DFT results

Formula; Symmetry; System; Functional; Result; lab value
NiAs-type nickel sulphide; -; +2.4% isotropic strain within the (11-20) plane; PET-OMat-S (machine-learned potential); lowest ω_opt(Γ) (< 0 if imaginary) 72.50 cm^-1; -
InGa2B2As5; I-4m2; -; PET-MAD-S 1.6 (machine-learned potential); lowest ω_opt(Γ) (< 0 if imaginary) 59.66 cm^-1; -
ordered YIn0.5Ga2.5; I4/mmm; -; MACE-MPA-0 (machine-learned potential); lowest ω_opt(Γ) (< 0 if imaginary) -40.49 cm^-1; -
AlZr; P-6m2; -; r²SCAN; lowest ω_opt(Γ) (< 0 if imaginary) 156.7 cm^-1; -
ScAsSe2Te; -; freestanding sheet, at the lattice parameters of ScSbSe2Te; PET-OMAD-S (machine-learned potential); lowest ω_opt(Γ) (< 0 if imaginary) 33.00 cm^-1; -
hcp elemental iron; -; uniaxial strain ε = +3% along [11-20]; PET-OMAD-S (machine-learned potential); lowest ω_opt(Γ) (< 0 if imaginary) 247.4 cm^-1; -
NiCl2; -; sheet, +2.4% biaxial strain in its plane; PBE+U; lowest ω_opt(Γ) (< 0 if imaginary) 147.4 cm^-1; -
NiPd5Ge2Si; Pm; -; MACE-MPA-0 (machine-learned potential); lowest ω_opt(Γ) (< 0 if imaginary) 32.53 cm^-1; -
AgBiO2; R-3m; -; r²SCAN; lowest ω_opt(Γ) (< 0 if imaginary) 32.42 cm^-1; -
CuPt-ordered GaP0.5As0.5; -; -0.75% isotropic strain within the (11-20) plane; PET-OMat-S (machine-learned potential); lowest ω_opt(Γ) (< 0 if imaginary) 62.16 cm^-1; -
hexagonal Gd2O3; P-3m1; -3% uniaxial strain along [1-100]; GGA-PBEsol; lowest ω_opt(Γ) (< 0 if imaginary) 102.4 cm^-1; -
Ta4TiNbC2N4; P3m1; -; MACE-MPA-0 (machine-learned potential); lowest ω_opt(Γ) (< 0 if imaginary) 35.38 cm^-1; -
ordered Ge0.75Si0.25O2; P2; uniaxial strain ε = +1.5% along [100]; GGA-PBE; "lowest ω_opt(Γ) (< 0 if imaginary) 183.3 cm^-1; average high-frequency dielectric constant 4.380; orientationally averaged refractive index in the long-wavelength limit 2.093"; -
t-hafnium(IV) oxide; -; uniaxial strain ε = +1.6% along [100]; GGA-PBEsol; "lowest ω_opt(Γ) (< 0 if imaginary) -46.73 cm^-1; average high-frequency dielectric constant 5.182; orientationally averaged refractive index in the long-wavelength limit 2.276"; unstrained HfO2 (phase not stated): electronic permittivity = 4 (refractive index squared), refractive index = 1.95 (infrared)
Ta3Hf2ZrSb2; Pm; -; SevenNet-0 (machine-learned potential); lowest ω_opt(Γ) (< 0 if imaginary) 65.80 cm^-1; -
MgZn5Se3Te3; P3m1; +2.25% shear strain between [11-20] and [0001]; GGA-PBEsol; lowest ω_opt(Γ) (< 0 if imaginary) 23.34 cm^-1; -
Nb2VRe; P2/m; +2% uniaxial strain along [010]; GGA-PBEsol; lowest ω_opt(Γ) (< 0 if imaginary) 151.5 cm^-1; -
KMgSb; P4/nmm; -3% biaxial strain in the (001) plane, other dimensions held; GGA-PBE; lowest ω_opt(Γ) (< 0 if imaginary) 75.54 cm^-1; -
ordered Sc0.5Ga0.125Al0.375N; Pm; -; PET-OMAD-S (machine-learned potential); lowest ω_opt(Γ) (< 0 if imaginary) 107.4 cm^-1; -
TiNbO4; Cmmm; -; PW91; lowest ω_opt(Γ) (< 0 if imaginary) 116.0 cm^-1; -
Sr2ZrHfO6; Pmm2; -; SevenNet-l3i5 (machine-learned potential); lowest ω_opt(Γ) (< 0 if imaginary) 45.85 cm^-1; -
columbium carbide (NbC); P-6m2; at the lattice parameters of NbN; GGA-PBE; lowest ω_opt(Γ) (< 0 if imaginary) 521.6 cm^-1; -
Cr7MoN8; Cm; -; MACE-MPA-0 (machine-learned potential); lowest ω_opt(Γ) (< 0 if imaginary) -35.57 cm^-1; -
CdZnSeTe; P3m1; -4.5% uniaxial strain along [1-100]; GGA-PBE; lowest ω_opt(Γ) (< 0 if imaginary) 36.85 cm^-1; -
aluminum orthotantalate (AlTaO4); R-3m; -; GGA-PBE; lowest ω_opt(Γ) (< 0 if imaginary) -120.4 cm^-1; -
SrFeSiO2; P4/mmm; -; PET-OMat-S (machine-learned potential); lowest ω_opt(Γ) (< 0 if imaginary) -156.3 cm^-1; -
Na6SbBi; P-6m2; -; PET-MAD-S 1.6 (machine-learned potential); lowest ω_opt(Γ) (< 0 if imaginary) 35.49 cm^-1; -
TaVS5; Pm; -; PET-MAD-S 1.6 (machine-learned potential); lowest ω_opt(Γ) (< 0 if imaginary) 12.35 cm^-1; -
Cd2Hg2ZnSe5; Imm2; -; LDA; lowest ω_opt(Γ) (< 0 if imaginary) 10.35 cm^-1; -
Sn3Zr2TiO9; Amm2; -; GGA-PBEsol; lowest ω_opt(Γ) (< 0 if imaginary) -129.7 cm^-1; -
Hf2Au; I4/mmm; -; r²SCAN; lowest ω_opt(Γ) (< 0 if imaginary) 80.40 cm^-1; -
Ag4SrSe2I2; P4/mmm; -; PET-OMat-S (machine-learned potential); lowest ω_opt(Γ) (< 0 if imaginary) -43.61 cm^-1; -